Relaxed structures from a DFT study of the reaction MoF* → Mo* + F* on Si-terminated Mo3Si(110) precovered with 14.8 Si per nm²

They can include metastable forms and reference structures, such as a clean host or a free molecule. Learned potentials proposed many of the starting structures, and made any amorphous part.

A slab (Mo48Si44), relaxed in rev-vdW-DF2 with the first 32 atoms held:
92
Lattice="11.9807 0 0 -3.9936 11.2955 0 0 0 25" pbc="T T F"
Si 5.99 0 6
Si 9.984 1.412 6
Si 1.997 2.824 6
Si 5.99 4.236 6
Si -1.997 5.648 6
Si 1.997 7.06 6
Si 5.99 8.472 6
Si -1.997 9.884 6
Mo 0.499 0.706 6.865
Mo 3.494 0.706 6.865
Mo -0.499 3.53 6.865
Mo 8.486 3.53 6.865
Mo 4.493 6.354 6.865
Mo 7.488 6.354 6.865
Mo 0.499 9.178 6.865
Mo 3.494 9.178 6.865
Mo 7.987 0.706 7.729
Mo 5.99 2.118 7.729
Mo 3.994 3.53 7.729
Mo 1.997 4.942 7.729
Mo 0 6.354 7.729
Mo -1.997 7.766 7.729
Mo 7.987 9.178 7.729
Mo 5.99 10.589 7.729
Mo 1.498 2.118 8.594
Mo 10.483 2.118 8.594
Mo 6.489 4.942 8.594
Mo 9.485 4.942 8.594
Mo 2.496 7.766 8.594
Mo 5.491 7.766 8.594
Mo -1.498 10.589 8.594
Mo 1.498 10.589 8.594
Si 0.005 0.007 9.445
Si 3.989 1.406 9.445
Si 7.992 2.83 9.445
Si -0.004 4.229 9.445
Si 3.998 5.654 9.445
Si 7.982 7.053 9.445
Si 0.005 8.478 9.445
Si 3.989 9.877 9.445
Mo 6.512 0.748 10.31
Mo 9.463 0.663 10.31
Mo 5.469 3.487 10.309
Mo 2.519 3.573 10.31
Mo 1.475 6.311 10.309
Mo -1.475 6.396 10.309
Mo -2.518 9.135 10.309
Mo 6.512 9.22 10.31
Mo 1.997 0.706 11.151
Mo 0 2.118 11.197
Mo 9.985 3.53 11.15
Mo 7.988 4.942 11.195
Mo 5.99 6.353 11.151
Mo 3.995 7.765 11.196
Mo 1.998 9.178 11.151
Mo 0.001 10.59 11.195
Mo 4.366 2.012 12.114
Mo 7.616 2.224 12.113
Mo 0.371 4.836 12.114
Mo 3.622 5.048 12.114
Mo 8.358 7.66 12.114
Mo -0.372 7.872 12.113
Mo 4.365 10.484 12.115
Mo 7.616 10.695 12.113
Si 6.029 0.204 12.77
Si 9.946 1.208 12.77
Si 2.036 3.028 12.771
Si 5.954 4.033 12.768
Si -1.958 5.852 12.77
Si 1.959 6.856 12.768
Si 6.03 8.677 12.772
Si -2.033 9.681 12.767
Si 3.123 0.331 13.653
Si 0.868 1.085 13.657
Si -0.872 3.154 13.656
Si 8.854 3.908 13.653
Si 7.113 5.982 13.653
Si 4.858 6.735 13.657
Si 3.122 8.801 13.656
Si 0.867 9.556 13.653
Si 7.985 0.709 14.277
Si 4.001 3.532 14.277
Si 0.004 6.355 14.277
Si 7.999 9.178 14.276
Si 11.059 0.045 14.797
Si 4.913 1.357 14.8
Si 7.062 2.878 14.798
Si 0.922 4.181 14.797
Si 3.069 5.696 14.799
Si 8.91 7 14.798
Si -0.92 8.523 14.8
Si 4.911 9.834 14.8
